Computed values

crystal & symmetry & system & method & result \\
\hline
zircon-type ZrSiO$_4$ & - & Be$_{\mathrm{Si}}$, 25% Be & WC & net spin moment of the cell 2 μB; largest spin moment on one atom 0.228 μB \\
cadmium monoxide & Fm$\bar{3}$m, cubic & - & rev-vdW-DF2 & density of states within about 0.4 eV of the Fermi level 0.305 states/eV per atom \\
Sn$_3$LaBa$_4$O$_{12}$ & Im$\bar{3}$m, cubic & Ar$_{\mathrm{i}}^{×}$, 40-atom cell & PBEsol & density of states within about 0.4 eV of the Fermi level 0.536 states/eV per atom \\
SnTi$_3$ & Pm$\bar{3}$m, cubic & Lu$_{\mathrm{Sn}}$, 1 in 8 & r²SCAN+SOC & substitution energy 2.3 eV \\
TiHfN(11$\bar{2}$0) surface & P3m1, trigonal & 9.3 Å film & PET-OMat-S (machine-learned potential) & surface energy 2.1 J/m2 \\
PdPt$_3$W$_2$(110) surface & Pmm2, orthorhombic & 9.0 Å film & EAM (force field) & surface energy 2.0 J/m2 \\
InScN$_2$ & Pmma, orthorhombic & O$_{\mathrm{N}}$ (next to 5 In and 1 Sc), 1 in 16 & HSE06 & calculated widest gap near the Fermi level 1.917 eV; calculated gap between filled and empty levels 0.000 eV \\
IrFe$_3$(0001) surface & R$\bar{3}$m, rhombohedral & 4.3 Å film & HSE06 & work function 3.9 eV \\